DFT results

formula	symmetry	case	functional	remark	result
2-atom In cluster on bare C54-TiSi₂(001)	-	minimum-energy configuration found, non-reacted with the surface	PBEsol	the same calculation in r2SCAN+rVV10 missed its lab check; rests on an intact structure that is metastable against reacting with the surface; the thin slab distorts; the surface is metastable, as it has a lower form	binding energy per atom against isolated adatoms (positive if bound) 0.25 eV; energy to detach one atom as an isolated adatom 0.49 eV; binding energy per atom against free atoms (positive if bound) 2.87 eV
Si(100)-(2×1) slab with one NH₂ at the same end of every dimer in a row and one H at the opposite end	-	surface Si atom (bonded to N and 2 Si, and to O of the adsorbate; 1.6 Å below the adsorbate-free surface's top heavy atom) beside reacted CO2 (inserted into a surface Si-Si bond), at a coverage of 0.85/nm²	r2SCAN on r2SCAN+rVV10 geometries	other products may be lower	Bader charge of Si (ground state) 1.55 e; Bader charge of Si (with the core hole, counting its charge) 0.77 e
amorphous La2Hf2O7	-	reaction La-O + HF → La-F + H-O of one molecule with one La-O bond, at one 2.39 Å bond picked for a low transition state, with the attacked La bonded to 8 O, and the leaving O to 1 Hf and 2 La at angles of 100° and 115° to the bond	rev-vdW-DF2 on r2SCAN+rVV10 geometries	the same calculation in r2SCAN+rVV10 missed its lab check on reaction energies; a learned potential made the glass; other bonds change too; the search is unsure in glasses with a metal; the molecule falls apart with no barrier; the attacked bond doesn't fully break; the energy may include a settling of the glass	reaction energy (from the free gas and the empty glass, negative if favourable) -1.20 eV
β-gallium(III) oxide	-	gallium-site palladium (Pd_Ga), 6-fold O-coordinated Ga site, mean distance 2.00 Å, total magnetic moment 1 μB for q = 0 and 2 μB for q = -1	r2SCAN	-	mass-weighted displacement ΔQ between the charge states (0/-1) 1.91 amu^½ Å; largest displacement of an atom between the charge states (0/-1) 0.18 Å
(10-10) face of beta-Si₃N₄ carrying 4.5 NH₂ and 4.5 NH groups per square nanometer	-	etch step (*N)3Si(NH2) + HF(g) + H2O(g) → (*N)3SiF + H2O(g) + NH3(g) (HF replacing NH2, with H2O as the proton's relay), cell area 1.32 nm²	transition-state theory on rev-vdW-DF2//r2SCAN+rVV10	r2SCAN+rVV10 missed its lab check on barriers; a proton is already shared or passed in the adsorbed state	log10 of the rate constant of crossing the barrier in s⁻¹ (from the adsorbed state, 25 °C) -0.5; log10 of the rate constant of crossing the barrier in s⁻¹ (from the adsorbed state, 250 °C) 5.7; log10 of the rate constant of crossing the barrier in s⁻¹ (from the adsorbed state, 600 °C) 9.2
a-InZnO (In:Zn = 5:1)	-	O atom (bonded to 3 In and 1 Zn at 2.02 to 2.21 Å), non-defective cell, melt-quench realization 7	LAK on r2SCAN geometries	such values missed their lab check; a learned potential made the glass	quadrupole coupling C_Q of ¹⁷O 1.78 MHz
a-InGaO (In:Ga = 2:1)	-	Ga atom (neighbours O at 1.85, 1.86 and 1.88 Å; H at 1.59 Å; nearest metal Ga at 3.04 Å; 1.59 Å from the defect) at an O vacancy with one H 2.7 Å away (charge 0; as H on metal; the missing O was bonded to 2 In and 2 Ga; the metals nearest to the vacant site are In at 1.9 Å, Ga at 2.1 Å, In at 2.2 Å, Ga at 2.5 Å and Ga at 3.6 Å)	LAK on r2SCAN geometries	not checked against measurements; a learned potential made the glass; the isotropic part lacks core polarization; this form is never the stable one in HSE06	isotropic ⁶⁹Ga hyperfine coupling 56.6 MHz; principal ⁶⁹Ga hyperfine value (smallest in size) 48.1 MHz; principal ⁶⁹Ga hyperfine value (middle in size) 48.5 MHz; principal ⁶⁹Ga hyperfine value (largest in size) 73.3 MHz
amorphous In-Ga oxide (In:Ga = 1:5)	-	O atom (bonded to 3 Ga; 2.86 Å from the defect) at an O vacancy (charge 0; the missing O was bonded to 1 In and 2 Ga; nearest metals Ga at 1.5 Å, Ga at 1.7 Å, In at 2.2 Å, Ga at 3.5 Å and Ga at 3.6 Å)	r2SCAN	not checked against measurements; a learned potential made the glass; with the core hole its sign may differ	initial-state O 1s binding-energy shift (relative to its element's mean in the defect-free film) 0.05 eV; initial-state O 1s binding-energy shift (relative to the same atom without the defect) -0.15 eV
wurtzite aluminum nitride	P6₃mc	aluminum-site tungsten (W_Al), charge 0, spin 3/2, about Cs symmetry, nucleus: Al with 4 N at 1.87 to 1.90 Å, 3.1 Å from the atom with the most spin, mean of 2 alike	r2SCAN on HSE06 geometries	the ground state is unsure; the isotropic part lacks core polarization	isotropic ²⁷Al hyperfine coupling a 9.26 MHz; axial ²⁷Al hyperfine coupling b (A∥ = a + 2b) 0.76 MHz
substrate-free Hf₀.₅Zr₀.₅O₂ film 6 cation layers thick, cut parallel to the (110) plane of the tetragonal P42/nmc crystal	-	3.6 x 3.6 x 5.2 Å reference cell for hkl, interleaved Hf and Zr planes, top and bottom surfaces each with 2 HCl adsorbed per 26 Å² cell	r2SCAN on r2SCAN+rVV10 geometries	not checked against measurements; the bare film is only metastable; it may have no barrier to the lower form; only metastable	energy change from the bare film (per HCl taken up, negative if favorable) -1.568 eV
NbAl3	I4/mmm	Hf migration by the vacancy mechanism, on Al's site, paired with a vacancy of Al	r2SCAN	-	magnetic moment of Hf (at the transition state) 0 μB; relaxation volume (at the transition state) 7.7 Å³; shortest Hf-Al distance (at the transition state) 2.77 Å; shortest Hf-Nb distance (at the transition state) 2.84 Å
H_i in a-In-Si-O (In:Si = 5:1)	-	independent structural model 1 with 155 atoms	r2SCAN + transition-state theory	a learned potential made the glass; the activation energy is too high, to judge by measurements on In-Ga-Zn oxides	activation energy of the defect's diffusivity (charge +1, 100 to 400 °C) 1.18 eV; log10 of the diffusivity's Arrhenius prefactor in cm²/s (charge +1, 100 to 400 °C) -1.9
monoclinic IGZO	P2/m	gallium-site manganese (Mn_Ga), Ga and Zn ordered in rows, charge -1, spin 5/2, about Cs symmetry, nucleus: O with 2 Zn at 1.93 Å, 1 Ga at 2.01 Å and 1 Mn at 2.06 Å, 2.06 Å from the atom with the most spin	PBEsol on HSE06 geometries	-	isotropic ¹⁷O hyperfine coupling a -9.13 MHz; axial ¹⁷O hyperfine coupling b (A∥ = a + 2b) -0.99 MHz; quadrupole coupling eQVzz/h of ¹⁷O 1.01 MHz; net spin on the atom (in its Voronoi cell) 0.086 electrons
wurtzite GaN with 4.17% Be and 4.17% Ge on the cation sublattice	-	zero stress, one Ga₄₄Be₂Ge₂N₄₈ SQS supercell, best unconstrained minimum-energy path found for switching 48 f.u.	HSE06 on r2SCAN+rVV10 geometries	-	calculated band gap (at the transition state) 3.16 eV
second transition state in the aqueous cleavage of the Si-O bond of Si(OH)3-OH by H2PO4⁻	-	3 further explicit waters, etchant at 1 mol/L, associative path; at this point: 2 H transfers	B3LYP-D4/C-PCM	-	Si-O distance (bond to the leaving group) 1.691 Å; magnitude of the imaginary frequency 568 cm-1
aqueous conversion of [CuF4(H2O)2]⁻ (octahedral, triplet) to [CuF4]⁻ (square planar, singlet)	-	any H2O consumed or released counted as liquid water	ωB97M-V/SMD//B3LYP-D4 with no outer waters	not checked against measurements	standard Gibbs energy change at 25 °C -3.0 kJ/mol
corundum (aluminum oxide)	-	pair made of aluminum-site zinc and aluminum-site carbon (Zn_Al–C_Al), charge +3, spin 3/2, about C3 symmetry, nucleus: Al with 6 O at 1.84 to 2.00 Å, 1.86 Å from the atom with the most spin, mean of 3 alike	PBEsol on HSE06 geometries	a state with opposed spins is lower; the ground state is unsure; the isotropic part lacks core polarization	isotropic ²⁷Al hyperfine coupling a -5.94 MHz; axial ²⁷Al hyperfine coupling b (A∥ = a + 2b) 0.30 MHz
wurtzite Al₀.₆₇Sc₀.₃₃N(0001) capacitor with short-circuited Mo(110) electrodes	-	8 cation planes thick, ordered alloy with zigzag chains of the rarer cation, bcc Mo strained to fit the film, abrupt single-domain model, with 1/3 N removed for each outermost cation at its top interface, polarized away from the top interface, at the interface that the polarization points toward	r2SCAN+rVV10	not checked against measurements	areal density of contacts from the film's N to the electrode's Mo 1.2 per nm²; shortest length of contacts from the film's N to the electrode's Mo 2.67 Å; mean length of contacts from the film's N to the electrode's Mo 2.67 Å; areal density of contacts from the film's Al to the electrode's Mo 15.7 per nm²; shortest length of contacts from the film's Al to the electrode's Mo 2.76 Å; mean length of contacts from the film's Al to the electrode's Mo 2.94 Å
α-cristobalite SiO₂(101) at a hydroxyl coverage of 4.9 nm⁻² (one OH per silanol Si)	-	reaction O-H* + SiH3Me → O-SiH2Me* + H2 (first ligand exchange), cell area 1.63 nm²	HSE06-D3(BJ)//r2SCAN+rVV10 with a ωB97M-V cluster correction	not checked against measurements	adsorption energy before reaction (negative if bound) -0.36 eV; reaction energy (from the separated reactants to the separated products) -0.99 eV; reaction energy (from the separated reactants to the adsorbed products, before desorption) -1.05 eV; desorption energy of the gaseous product 0.05 eV
clean monoclinic HfO₂(-111) surface	-	band of the torsion of CH3 bonded to N (the 3rd highest in wavenumber of 3 such; one mode per cell) at the reacting site after the step SiMe2(NMe2)2 → SiMe2(NMe2)* + NMe2*, 1.3 nm² surface cell	PBEsol	such values missed their lab check in r2SCAN+rVV10; the product may have lower forms; less sure, as it couples to atoms that were held	harmonic wavenumber 290 cm-1
tetragonal ordered Ga₀.₅Al₀.₅Sb	P-4m2	aluminum-site hafnium (Hf_Al), alloy with an ordered atomic arrangement	HSE06	this method missed its lab check on levels	zero phonon line (hole capture at charge 0) 0.79 eV; relaxation energy (hole capture at charge 0) 0.06 eV; emission peak if radiative (hole capture at charge 0) 0.73 eV; emission width at 300 K (hole capture at charge 0) 0.13 eV
reaction RhCp(CO)2* → RhCp(CO)* + CO* on Rh(211) precovered with 7.9 NH per nm²	-	supercell area of 1.78 nm²	harmonic transition-state theory on r2SCAN+rVV10//rev-vdW-DF2	the same calculation in rev-vdW-DF2 missed its lab check on clean surfaces' barriers; an adsorbate's ring lies on the surface, and has nearly left its metal; the barrier may be too high, as the path starts above the reactants' lowest state; the slab's lower magnetic state isn't used; may be too fast, as any rise to the separated fragments isn't counted	log10 of the forward rate constant in s⁻¹ (200 °C) 1.3; log10 of the forward rate constant in s⁻¹ (300 °C) 3.3; log10 of the forward rate constant in s⁻¹ (400 °C) 4.7
amorphous In-Ga-Zn-O (In:Ga:Zn = 1:4:1)	-	Zn atom (bonded to 4 O; 3.53 Å from the defect) at interstitial H (charge -1; as H on metal; nearest metals Ga at 1.7 Å, Zn at 1.8 Å, Ga at 2.8 Å, Ga at 3.0 Å and Ga at 3.1 Å)	r2SCAN	not checked against measurements; a learned potential made the glass; usually not the lowest form at this charge; without the cell's charged background, about 0.2 eV higher per unit of positive charge; with the core hole its sign may differ	initial-state Zn 1s binding-energy shift (relative to its element's mean in the defect-free film) 0.04 eV; initial-state Zn 1s binding-energy shift (relative to the same atom without the defect) -0.21 eV
wurtzite gallium nitride	P6₃mc	pair made of gallium-site tin and gallium-site boron (Sn_Ga–B_Ga), net charge +1 e	r2SCAN	-	Bader charge of N (one atom 1.0 Å from the defect's centre) -1.68 e; Bader charge of N (mean over 2 atoms 2.3 Å from the defect's centre) -1.73 e; Bader charge of N (mean over 2 atoms 2.6 Å from the defect's centre) -1.60 e; Bader charge of Ga (one atom 2.7 Å from the defect's centre) 1.60 e; Bader charge of N (one atom 3.0 Å from the defect's centre) -1.74 e; Bader charge of Ga (mean over 2 atoms 3.5 Å from the defect's centre) 1.61 e